DFT results

formula & theory & remark & result \\
\hline
P-4m2 AlInAs2(001) [zincblende (100)]/I-42d MgGeP2(001) heterostructure & r2SCAN+rVV10 with HSE06 band edges & not checked against measurements & valence band lineup (AlInAs2 measured from MgGeP2) 0.53 eV; conduction band lineup (AlInAs2 measured from MgGeP2) -0.16 eV \\
F-43m AlAs(110)/Amm2 BaTiO3(010) heterostructure & r2SCAN+rVV10 with HSE06 band edges & - & valence band lineup (AlAs measured from BaTiO3) 3.39 eV; conduction band lineup (AlAs measured from BaTiO3) 1.86 eV \\
Pnma YAlO3(110)/P21/c La2Si2O7(001) heterostructure & r2SCAN+rVV10 with HSE06 band edges & - & valence band lineup (YAlO3 measured from La2Si2O7) 0.36 eV; conduction band lineup (YAlO3 measured from La2Si2O7) 0.77 eV \\
P-3m1 CaZn2As2(10-11) on Pa-3 PtP2(100) & r2SCAN+rVV10 with HSE06 band edges & - & valence band lineup (CaZn2As2 measured from PtP2) 0.61 eV; conduction band lineup (CaZn2As2 measured from PtP2) 0.07 eV \\
Cmc21 BaZnF4(010)/R-3m CuAlO2(01-12) heterostructure & r2SCAN+rVV10 with HSE06 band edges & - & valence band lineup (BaZnF4 measured from CuAlO2) -4.46 eV; conduction band lineup (BaZnF4 measured from CuAlO2) -0.79 eV \\
P212121 BaSiO3(001)/P21/c Pb2O3(10-2) heterostructure & r2SCAN+rVV10 with HSE06 band edges & - & valence band lineup (BaSiO3 measured from Pb2O3) -0.84 eV; conduction band lineup (BaSiO3 measured from Pb2O3) 3.63 eV \\
P-3m1 CaZn2P2(0001)/P-3m1 TiS2(0001) heterostructure & r2SCAN+rVV10 with HSE06 band edges & - & valence band lineup (CaZn2P2 measured from TiS2) 0.18 eV; conduction band lineup (CaZn2P2 measured from TiS2) 1.06 eV \\
Pca21 Bi2MoO6(100) on Fd-3m Si(100) & r2SCAN+rVV10 with HSE06 band edges & - & valence band lineup (Bi2MoO6 measured from Si) -2.01 eV; conduction band lineup (Bi2MoO6 measured from Si) -0.08 eV \\
Cm InGa3N4(010) [wurtzite (11-20)]/R-3 La4Ti3O12(10-14) heterostructure & r2SCAN+rVV10 with HSE06 band edges & - & valence band lineup (InGa3N4 measured from La4Ti3O12) 2.18 eV; conduction band lineup (InGa3N4 measured from La4Ti3O12) -0.12 eV \\
Fm-3m CoO(100)/P-4m2 AlInAs2(001) [zincblende (100)] heterostructure & r2SCAN+rVV10 with HSE06 band edges & - & valence band lineup (CoO measured from AlInAs2) -0.86 eV; conduction band lineup (CoO measured from AlInAs2) 1.36 eV \\
F-43m CdTe(110)/P-4m2 HgCdTe2(100) [zincblende (110)] heterostructure, coincidence cell 4 & r2SCAN+rVV10 & this method missed its lab check & valence band lineup (CdTe measured from HgCdTe2) -0.27 eV; conduction band lineup (CdTe measured from HgCdTe2) 0.61 eV \\
P63/mmc WSe2(0001)/R-3m AgInO2(11-20) heterostructure & r2SCAN+rVV10 with HSE06 band edges & - & valence band lineup (WSe2 measured from AgInO2) 0.55 eV; conduction band lineup (WSe2 measured from AgInO2) 0.35 eV \\